Computed values

At the ωB97X-D3(BJ) level, the transition state of the gas-phase ligand exchange Ir(acac)(CO)2 + BCl3 → IrCl(CO)2 + BCl2OC(CH3)(CHC(CH3)(O)) (singlet path, step 2 of 2; acac: acetylacetonate) shows a Ir-O distance (bond that the reaction breaks) of 2.10 Å, a Ir-O Mayer bond order (bond that the reaction breaks) of 0.29, a B-Cl distance (bond that the reaction breaks) of 2.65 Å, a B-Cl Mayer bond order (bond that the reaction breaks) of 0.25, a Ir-Cl distance (bond that the reaction forms) of 2.35 Å and a Ir-Cl Mayer bond order (bond that the reaction forms) of 0.62. At the ωB97X-D3(BJ) level, the reactant complex of the gas-phase protolysis Ir(acac)(cod) + HI → Ir(cod)I + Hacac (singlet; Hacac: acetylacetone (enol), acac: acetylacetonate, cod: 1,5-cyclooctadiene) shows a Ir-O distance (bond that the reaction breaks) of 2.05 Å, a Ir-O Mayer bond order (bond that the reaction breaks) of 0.94, a H-I distance (bond that the reaction breaks) of 1.74 Å, a H-I Mayer bond order (bond that the reaction breaks) of 0.67, a Ir-I distance (bond that the reaction forms) of 3.56 Å and a Ir-I Mayer bond order (bond that the reaction forms) of 0.21. According to ωB97X-D3(BJ), the gas-phase oxygen transfer Ir(C2H4)Cp + N2O → IrO(C2H4)Cp + N2 has a Ir-O distance (new bond in the first product) of 1.78 Å, a Ir-O Mayer bond order (new bond in the first product) of 1.59 and a Hirshfeld charge on the Ir in the first product of 0.27 e.